First-principles data

Task: estimate the DFT-PBEsol result for GeMn2 (P63/mmc).
Answer: lattice constant a 4.109 Å and lattice constant c 4.977 Å

Task: estimate the DFT-HSE06 result for Mg2Cd3S2Se3 (Cm).
Answer: computed band gap 2.1 eV